Calculated properties

1. reaction Ru(Me-amd)2(CO)2* → Ru(Me-amd)(CO)2* + Me-amd* on Ru(10-15) precovered with 11.8 H per nm², 1.69 nm² cell, Me-amd: N,N'-dimethylacetamidinate: rev-vdW-DF2 (remark: the barrier may be far too high, as the path may not begin at the reactant's lowest pose; the saddle has no imaginary mode on a rigid slab) breaking Ru-N bond distance at the TS 2.34 Å, net charge on the adsorbate at the saddle point (Bader partitioning) -0.91 e, change in forward activation energy on including zero-point energy 0.00 eV